Calculated properties

Formula & Space group & System & Theory & Remark & Result \\
\hline
O interstitial in amorphous Ga-Zn-O (Ga:Zn = 1:2) & - & mean over sites, Fermi level at the conduction band minimum, against ½O2 & HSE06 (relaxed in HSE06) & a learned potential made the glass; not checked against measurements, and a related check on crystals missed & energy required to form the defect in charge state 0 0.79 eV; energy required to form the defect in charge state -1 -0.20 eV; energy required to form the defect in charge state -2 -1.91 eV \\
ordered Hf0.5Zr0.5O2 & P21, no. 4 & Cr_i, an ordered alloy, in the growth that favours it most, with chemical potentials relative to the elements of 0 eV for Cr & r2SCAN with HSE06 band edges & a lower state may be missing; not checked against measurements & defect formation energy of the +3 charge state for EF at the valence band edge -6.95 eV; defect formation energy of the +2 charge state for EF at the valence band edge -3.50 eV; defect formation energy of the +1 charge state for EF at the valence band edge 0.36 eV; defect formation energy of the 0 charge state for EF at the valence band edge 4.77 eV; defect formation energy of the -1 charge state for EF at the valence band edge 9.21 eV; defect formation energy of the -2 charge state for EF at the valence band edge 14.04 eV \\
reaction Ni(CH2CHCH2)2(g) + H2(g) → Ni(s) + 2 CH3CHCH2(g) & - & - & ωB97M(2) with measured sublimation enthalpies & the same calculation in ωB97M-V missed its lab check & heat of reaction at 298 K (ΔH) -0.50 eV \\
α-cristobalite SiO2(101) slab bearing 4.9 chlorine atoms per square nanometer & - & recoil ejection of Si from the surface, kick along the outward normal to the Si atom, which has 4 Si-O bonds to the surface and lies 3.37 Å below the highest atom, 1.63 nm² cell at 0 K, one trajectory after a recoil of 28.59 eV, the departing fragment being the kicked atoms with any ligands that hung on them, less any that have broken away & r2SCAN molecular dynamics & - & rise of the leaving fragment at t = 40.45 fs 3.57 angstrom; rise of the leaving fragment at t = 49.3 fs 4.01 angstrom; rise of the leaving fragment at t = 61.23 fs 4.54 angstrom; rise of the leaving fragment at t = 76.14 fs 5.05 angstrom; rise of the leaving fragment at t = 101 fs 5.52 angstrom; rise of the leaving fragment at t = 132.15 fs 6.01 angstrom \\
the reaction SiF2I2* → SiF2I* + I* on CoSi2(110) & - & - & non-spin-polarized r2SCAN+rVV10//rev-vdW-DF2 in VASP & the same calculation in rev-vdW-DF2 missed its lab check; these minima needn't be the lowest & ETS − E_min, with min the local minimum just before the transition state 0.151 eV; intrinsic reverse barrier from the local minimum adjoining the transition state on the product side 1.226 eV \\
(0001) face of beta-Si3N4 carrying 6.0 NH2 sites and 6.0 NH sites per nm² & - & band of the wag of NH2 bonded to Hf and Si (one mode per cell) at the reacting site before the step N-Hf(NH2)(NMe2)2* + NH3 → N-Hf(NH2)2(NMe2)* + HNMe2 (earlier: Hf(NMe2)4 binds at N-H and loses NMe2 as HNMe2, then NH3 replaces the grafted group's NMe2 with NH2, releasing HNMe2), 1.5 nm² cell & r2SCAN+rVV10 & - & share of the assigned vibration in the band 74 % \\
0.781 at.% Pb-substituted Ge (Fd-3m, impurity density 3.4×10²⁰ cm⁻³) & - & periodic array of neutral dopants, at the undoped r2SCAN lattice, no spin-orbit coupling, conduction band edge taken at L & HSE06 on r2SCAN geometries & not checked against measurements & free-carrier-to-dopant ratio n_free/N_dop (carriers in host bands) 0.00 \\
amorphous In-Ga-Zn oxide (In:Ga:Zn = 2:1:2) & - & In atom (neighbours O at 2.08, 2.13, 2.20, 2.46 and 2.57 Å; H at 1.75 Å; nearest metal Ga at 3.02 Å; 1.75 Å from the defect) at an O vacancy holding two H (charge +2; as one H on metal and a hydroxyl; the missing O was bonded to 2 In and 1 Zn; nearest metals In at 1.8 Å, Zn at 2.5 Å, Zn at 2.7 Å, In at 2.8 Å and Zn at 3.2 Å) & r2SCAN ΔSCF & not checked against measurements; a learned potential made the glass; the structure isn't a minimum in HSE06; includes a lasting rearrangement of the glass; without the cell's charged background, about 0.2 eV higher per unit of positive charge & In 3d core-level binding energy shift relative to the In average in the defect-free film 0.43 eV \\
Rh on 1L 1T-ZrS2 (one adsorbed atom) & - & - & rev-vdW-DF2 & the same calculation in r2SCAN+rVV10 missed its lab check on barriers & surface migration energy by the hopping mechanism, easiest direction 0.949 eV \\
COOH adsorbate on Ru(10-15) predosed with 1.2 dmpd per square nanometre & - & 1.69 nm² cell, dmpd: 2,4-dimethylpentadienyl & RPBE//rev-vdW-DF2 & the same calculation in rev-vdW-DF2 missed its lab check on clean surfaces & E_form (ref. H2O(g), CH4(g), H2(g)) 1.66 eV \\
monoclinic hafnium oxide & - & La_Hf-La_Hf, charge -1, spin 1/2, about C1 symmetry, nucleus: La with 7 O at 2.20 to 2.54 Å, part of the defect, 2.54 Å from the atom with the most spin & DD-PBE0 on HSE06 geometries & this charge is never the stable one & Voronoi spin population of the atom 0.004 electrons \\
gaseous Hf(OiPr)3 & - & name: triisopropoxohafnium & binary-encounter-Bethe (BEB) theory on G0W0 levels//ωB97X-D3(BJ) & not checked against measurements & electron-impact ionization rate constant (Maxwellian EEDF, Te = 2 eV) 1.8e-15 m³/s; electron-impact ionization rate constant (Maxwellian EEDF, Te = 3 eV) 9.9e-15 m³/s; electron-impact ionization rate constant (Maxwellian EEDF, Te = 5 eV) 5.4e-14 m³/s; electron-impact ionization rate constant (Maxwellian EEDF, Te = 10 eV) 2.6e-13 m³/s \\